Simulation summary

| crystal | symmetry | system | functional | remark | result |
|---|---|---|---|---|---|
| amorphous SiO2 surface bearing 4.1 OH groups per nm² | - | reaction O-H* + HfCp(OMe)3 → O-Hf(C5H5)(OMe)2* + MeOH (HfCp(OMe)3 = (cyclopentadienyl)trimethoxohafnium) at a full inhibitor layer of (dimethylamino)trimethylsilane (bound by SiMe3(NMe2) + H* → SiC3H9* + C2H7N; 2.8 per nm²), 1.45 nm² cell, gas at 10 Pa | transition-state theory on optB88-vdW//r2SCAN+rVV10 | not checked against measurements; one patch of a glass that a learned potential made; the slab has a lower form; with estimated vibrations | Arrhenius activation energy of the reaction from the adsorbed state (250 °C) 1.38 eV; log10 of the rate constant of the reaction from the adsorbed state in s⁻¹ (250 °C) -6.1; log10 of the reverse rate constant in s⁻¹ (250 °C) 10.1; log10 of the reaction probability per collision (250 °C) -16.2 |
| low-density amorphous structure of InGaZnO4 at 5.24 grams per cubic centimetre | - | O atom (bonded to 2 In and 2 Zn at 1.94 to 2.43 Å), defect-free, quenched sample 7 | HSE06 on r2SCAN geometries | such values missed their lab check; a learned potential made the glass | quadrupole coupling C_Q of ¹⁷O 2.39 MHz |
| Sc at the Cu Σ11 (113) symmetric tilt GB with [1-10] tilt axis (fcc) | - | substituting for Cu 2.2 Å from the boundary plane, one solute atom per 0.85 nm² | r2SCAN | this method missed its lab check | segregation energy from a substitutional site in bulk Cu (negative if bound) -0.07 eV |
| Ru(0001) surface with a 1/4 ML p(2×2) oxygen adlayer in hcp hollow sites | - | surface Ru atom (bonded to 9 Ru, and to Cl of the adsorbate; 1.2 Å below the adsorbate-free surface's top heavy atom; one of 3 alike) beside reacted SiHCl3 (split into Cl2Si (on O and Ru), H (on Ru) and Cl (on Ru)), coverage 0.99 per nm² | PBEsol ΔSCF on r2SCAN+rVV10 geometries | its lab check passed, but had no case like this; other products may be lower | core-level Ru 3d5/2 binding energy (from the Fermi level, calibrated to one measured line) 279.77 eV; core-level Ru 3d5/2 binding-energy shift (relative to the substrate's own line) -0.23 eV |
| monoclinic hafnium(IV) oxide | - | Ru substitutional on Hf, net spin 2 μB at charge 0 and 1 μB at charge -1 | r2SCAN | such values missed their lab check | emission width at 0 K (electron capture at charge 0) 0.50 eV |
| p(2×1)-O/Mo(110) (0.5 ML, threefold hollow) | - | C atom (in C8H10O2Ru; bonded to O and Ru) of reacted tricarbonyl(2,3-dimethylbutadiene)ruthenium (split into C8H10O2Ru (on Mo and O) and CO (on Mo)), coverage 0.89 per nm² | RPBE ΔSCF on r2SCAN+rVV10 geometries | its lab check passed, but had no case like this; other products may be lower | core-level C 1s binding energy (from the Fermi level, calibrated to one measured line) 286.26 eV |
| diamond cubic Si | Fd-3m | C on Si's site next to interstitial F, charge 0, spin 1/2, about Cs symmetry, nucleus: Si with 4 Si at 2.35 to 2.41 Å, 4.17 Å from the atom with the most spin, mean of 2 alike | PBEsol on HSE06 geometries | this charge is never the stable one; probably depends on the cell's size | net spin on the atom (in its Voronoi cell) 0.006 electrons |